DFT results

Formula	Symmetry	System	Method	Remark	Result
Al$_{3}$As$_{2}$N	I$\bar{4}$m2	+4.5% biaxial strain in the (001) plane, other dimensions held	LDA	-	energy difference ΔE with respect to the unstrained lattice 48.28 meV per atom; ⟨σ$_{∥}$⟩ (tension positive) 9.163 GPa
Cu$_{2}$GeTe$_{3}$	Imm2	+2% biaxial strain in the (010) plane, other dimensions held	PET-MAD-S 1.6 (machine-learned potential)	-	energy difference ΔE with respect to the unstrained lattice 8.012 meV per atom; ⟨σ$_{∥}$⟩ (tension positive) 2.274 GPa
ZrP2O6F2	P-3m1	+3% biaxial strain in the (0001) plane	SevenNet-0+D3(BJ) (machine-learned potential)	-	energy difference ΔE with respect to the unstrained lattice 13.53 meV per atom; ⟨σ$_{∥}$⟩ (tension positive) 5.475 GPa
O$_{9}$SnSr$_{3}$Ti$_{2}$	P$\bar{3}$m1	-3.6% uniaxial strain along [11-20], other dimensions held	SevenNet-l3i5 (machine-learned potential)	-	energy difference ΔE with respect to the unstrained lattice 15.49 meV per atom; tension-positive uniaxial stress -11.17 GPa
O$_{8}$PtSSe	Cm	+1.6% biaxial strain in the (010) plane, other dimensions held	rev-vdW-DF2	-	energy difference ΔE with respect to the unstrained lattice 1.601 meV per atom; ⟨σ$_{∥}$⟩ (tension positive) 0.963 GPa
Li$_{3}$Se$_{2}$TaTe$_{2}$	Cmm2	-0.75% uniaxial strain along [010]	PBEsol	-	energy difference ΔE with respect to the unstrained lattice 0.057 meV per atom; tension-positive uniaxial stress -0.074 GPa
kesterite Cu2ZnSnSe4	I-4	+3% shear strain between [110] and [001]	PET-OMAD-S+D3(BJ) (machine-learned potential)	-	energy difference ΔE with respect to the unstrained lattice 2.124 meV per atom; shear stress τ 1.037 GPa
MgCdS2	P3m1	-3% uniaxial strain along [1-100], other dimensions held	PBEsol	-	energy difference ΔE with respect to the unstrained lattice 5.802 meV per atom; tension-positive uniaxial stress -2.557 GPa
Al$_{2}$As$_{3}$Ga$_{2}$P	Fmm2	+0.75% biaxial strain in the (001) plane	r²SCAN	-	energy difference ΔE with respect to the unstrained lattice 0.978 meV per atom; ⟨σ$_{∥}$⟩ (tension positive) 0.933 GPa
Al$_{2}$B$_{4}$Hf$_{3}$	R32	-1.6% uniaxial strain along [1-100]	PET-OMAD-S (machine-learned potential)	-	energy difference ΔE with respect to the unstrained lattice 2.676 meV per atom; tension-positive uniaxial stress -4.438 GPa
S$_{2}$Sb$_{2}$Te	R$\bar{3}$m	-0.75% biaxial strain in the (0001) plane	r²SCAN+D3(BJ)	-	energy difference ΔE with respect to the unstrained lattice 0.959 meV per atom; ⟨σ$_{∥}$⟩ (tension positive) -0.749 GPa
Al$_{3}$AsP$_{2}$	Imm2	+1.5% biaxial strain in the (100) plane, other dimensions held	PBEsol	-	energy difference ΔE with respect to the unstrained lattice 5.645 meV per atom; ⟨σ$_{∥}$⟩ (tension positive) 2.785 GPa
FeGa2Te4	P-42m	-3.6% uniaxial strain along [001], other dimensions held	PET-OMat-S (machine-learned potential)	not the ground state	energy difference ΔE with respect to the unstrained lattice 4.868 meV per atom; tension-positive uniaxial stress -1.484 GPa
AgLa$_{5}$	P4/mmm	+1% biaxial strain in the (110) plane	PET-OMat-S (machine-learned potential)	-	energy difference ΔE with respect to the unstrained lattice 0.948 meV per atom; ⟨σ$_{∥}$⟩ (tension positive) 0.443 GPa
GeSi$_{3}$	P3m1	+2.4% biaxial strain in the (0001) plane	mBEEF	doubtful: the cells may differ in a second way, such as a distortion that only some of them made, so their differences needn't come from the stated change	energy difference ΔE with respect to the unstrained lattice 14.77 meV per atom; ⟨σ$_{∥}$⟩ (tension positive) 4.479 GPa
Al$_{2}$As$_{3}$In$_{2}$P	P$\bar{4}$m2	+1% biaxial strain in the (110) plane	r²SCAN+D4	-	energy difference ΔE with respect to the unstrained lattice 1.543 meV per atom; ⟨σ$_{∥}$⟩ (tension positive) 0.992 GPa
Mg2STe	R3m	+4.5% biaxial strain in the (0001) plane	AM05	-	energy difference ΔE with respect to the unstrained lattice 25.87 meV per atom; ⟨σ$_{∥}$⟩ (tension positive) 3.029 GPa
AlGa$_{3}$N$_{3}$Sb	Cm	+2.4% biaxial strain in the (001) plane	r²SCAN	-	energy difference ΔE with respect to the unstrained lattice 8.695 meV per atom; ⟨σ$_{∥}$⟩ (tension positive) 3.920 GPa
hexagonal perovskite Ba$_{5}$O$_{15}$Ta$_{4}$	-	+1% biaxial strain in the (0001) plane	r²SCAN	-	energy difference ΔE with respect to the unstrained lattice 2.506 meV per atom; ⟨σ$_{∥}$⟩ (tension positive) 2.731 GPa
rhombohedral perovskite AlLaO$_{3}$	-	-1.5% biaxial strain in the (0001) plane	SG4	-	energy difference ΔE with respect to the unstrained lattice 7.177 meV per atom; ⟨σ$_{∥}$⟩ (tension positive) -6.954 GPa
Pt$_{2}$S$_{3}$Se$_{3}$Ti	Cm	-2.25% biaxial strain in the (001) plane	rVV10	-	energy difference ΔE with respect to the unstrained lattice 10.13 meV per atom; ⟨σ$_{∥}$⟩ (tension positive) -3.469 GPa
MgMoN2	P63/mmc	+2% uniaxial strain along [0001]	r²SCAN	-	energy difference ΔE with respect to the unstrained lattice 6.161 meV per atom; tension-positive uniaxial stress 10.38 GPa
Pb$_{5}$S$_{2}$SnTe$_{4}$	Pm	-3.6% biaxial strain in the (100) plane, other dimensions held	PBEsol	-	energy difference ΔE with respect to the unstrained lattice 30.92 meV per atom; ⟨σ$_{∥}$⟩ (tension positive) -4.921 GPa
La$_{2}$P$_{2}$PdPt	P$\bar{6}$m2	+2% biaxial strain in the (0001) plane, other dimensions held	PET-OMat-S (machine-learned potential)	-	energy difference ΔE with respect to the unstrained lattice 14.27 meV per atom; ⟨σ$_{∥}$⟩ (tension positive) 5.110 GPa